First-principles data

LDA against the same mixture run on Al4IrRa [Pmma], compare: mixture finished: LDA decomposition energy (compound minus competing-phase mixture) = 35 meV/atom
LDA against the same mixture relaxed again run on HfNiB2 [Cmcm], compare: mixture finished: LDA decomposition energy (compound minus competing-phase mixture) = 53 meV/atom
LDA against the same mixture relaxed again run on Ho14Si4As13 [P-3m1], compare: mixture finished: LDA decomposition energy (compound minus competing-phase mixture) = 31 meV/atom
LDA against the same mixture relaxed again run on Ga2Rh3Li [P-3m1], compare: mixture finished: LDA decomposition energy (compound minus competing-phase mixture) = -22 meV/atom
LDA against the same mixture relaxed again run on AuCu5La2Ba2 [P-3m1], compare: mixture finished: LDA decomposition energy (compound minus competing-phase mixture) = 28 meV/atom
LDA against the same mixture relaxed again run on SrCa3Y2Hf8Cu3Te6 [I4/mmm], compare: mixture finished: LDA decomposition energy (compound minus competing-phase mixture) = 31 meV/atom
LDA against the same mixture relaxed again run on Ni11Zr36N12Po [Pmm2], compare: mixture finished: LDA decomposition energy (compound minus competing-phase mixture) = 24 meV/atom
LDA against the same mixture relaxed again run on TaTi47Hf15Si [Pm], compare: mixture finished: LDA decomposition energy (compound minus competing-phase mixture) = 54 meV/atom